- Cs₃Rb₃ZnF₈ (No. 166): r2SCAN shifted to the HSE06 gap refractive index at long wavelengths 1.45, electronic permittivity 2.10, refractive index at 589 nm 1.46, birefringence at long wavelengths 0.001, birefringence at 589 nm 0.001, Abbe number 84
- CsMnBi (No. 129): r2SCAN+rVV10 shifted to the HSE06 gap refractive index at long wavelengths 3.01, electronic permittivity 9.06, refractive index at 589 nm 3.92, birefringence at long wavelengths 0.281, birefringence at 589 nm 0.243, onset of direct absorption at 1 per μm 1.36 eV
- Cu2ZnSnS4 (Pmn21): r2SCAN shifted to the HSE06 gap refractive index at long wavelengths 2.74, electronic permittivity 7.50, refractive index at 589 nm 2.90, birefringence at long wavelengths 0.141, birefringence at 589 nm 0.289, onset of direct absorption at 1 per μm 1.29 eV [measured: Cu2ZnSnS4 (I-4): refractive index 2.694 (at 1549.8 nm, 300 K, spectroscopic ellipsometry), electronic permittivity 6.95 (Sellmeier extrapolation to infinite wavelength, spectroscopic ellipsometry)]
- FeSb₂F₈ (No. 2): r2SCAN+U+rVV10 shifted to the HSE06 gap refractive index at long wavelengths 1.70, electronic permittivity 2.90, refractive index at 589 nm 1.73, birefringence at long wavelengths 0.079, birefringence at 589 nm 0.086, Abbe number 32
- C₂₄H₂₆Br₂Si₂ (No. 2): r2SCAN+rVV10 shifted to the HSE06 gap refractive index at long wavelengths 1.82, electronic permittivity 3.32, refractive index at 589 nm 1.93, birefringence at long wavelengths 0.342, birefringence at 589 nm 0.509, Abbe number 6.4
- SbP₂O₆F₂ (No. 147): r2SCAN+rVV10 shifted to the HSE06 gap refractive index at long wavelengths 1.73, electronic permittivity 2.98, refractive index at 589 nm 1.71, birefringence at long wavelengths 0.011, birefringence at 589 nm 0.115, onset of direct absorption at 1 per μm 1.47 eV
- AgZnGaSe₃ (No. 8): r2SCAN+rVV10 shifted to the HSE06 gap refractive index at long wavelengths 2.64, electronic permittivity 6.98, refractive index at 589 nm 2.85, birefringence at long wavelengths 0.044, birefringence at 589 nm 0.307, onset of direct absorption at 1 per μm 1.32 eV
- ZnNi₂O₄ (No. 1): r2SCAN+U shifted to the HSE06 gap refractive index at long wavelengths 2.85, electronic permittivity 8.14, refractive index at 589 nm 3.30, birefringence at long wavelengths 0.112, birefringence at 589 nm 0.324, onset of direct absorption at 1 per μm 1.56 eV